1. BaCu2HfS4 (I222, #23): r2SCAN meta-GGA a 6.150 Å, lattice parameter b 7.516 Å, c-axis length 8.328 Å, volumetric mass density 4.927 g/cc, ⟨d_NN⟩ 2.347 Å, minimum first-shell distance around Hf 2.404 Å
2. CaGeTe2 (P4/mmm, #123): r2SCAN meta-GGA cell volume per atom 29.9 Å^3/atom